{"formula": "TlGa2ClF6", "sg": "Cm, monoclinic", "xc": "r2SCAN", "electronic permittivity by r2SCAN": 2.82}
{"formula": "NaNO2", "sg": "P-421m, tetragonal", "xc": "r2SCAN", "electronic permittivity by r2SCAN": 2.02}
{"formula": "LiCd2Te2F13", "sg": "P1, triclinic", "xc": "r2SCAN", "electronic permittivity by r2SCAN": 2.43}
{"formula": "LuAuO2", "sg": "P63/mmc, hexagonal", "xc": "r2SCAN", "electronic permittivity by r2SCAN": 5.51}